DFT-r2SCAN gives Pt8V (I4/mmm, tetragonal) a bulk modulus B of 273 GPa.
DFT-r2SCAN gives YbRu2Al10 (Cmcm) a bulk modulus B of 119 GPa.
DFT-r2SCAN predicts that Al8Fe9Y2 (R-3m, rhombohedral) has a bulk modulus B of 121 GPa.
r²SCAN+rVV10 gives Y6CS2 (C2/m, monoclinic) a bulk modulus B of 63 GPa.
DFT-r2SCAN gives Zn6NbZr (P4/mmm, tetragonal) a bulk modulus B of 120 GPa.
DFT-r2SCAN gives La2CuPN (P21/m) a bulk modulus B of 98 GPa.
r²SCAN+rVV10 gives C8H16FeN4Na2O4S2 (P2_1/c, monoclinic) a bulk modulus B of 25 GPa.
DFT-r2SCAN predicts that CuZr4O2 (Cmcm, orthorhombic) has a bulk modulus B of 172 GPa.
DFT-r2SCAN gives Sn3Ir2MgCa2 (Cm, monoclinic) a bulk modulus B of 76 GPa.
DFT-r2SCAN predicts that CuPtMg2 (Fm-3m, cubic) has a bulk modulus B of 105 GPa.
DFT-r2SCAN predicts that AlFe14Si (P4/mmm, tetragonal) has a bulk modulus B of 171 GPa.
DFT-r2SCAN gives IrNi3Ca2Ge4 (P-4m2, tetragonal) a bulk modulus B of 117 GPa.
DFT-r2SCAN predicts that Sr3Ga2Ge4 (C2/m) has a bulk modulus B of 50 GPa.
DFT-r2SCAN gives RbVO2(SeO4)·3H2O (P2_1, monoclinic) a bulk modulus B of 31 GPa.
DFT-r2SCAN gives Al2Ba3GeSi (Imm2, orthorhombic) a bulk modulus B of 37 GPa.
r²SCAN+U gives RuFeLaSrO6 (Pc, monoclinic) a bulk modulus B of 178 GPa.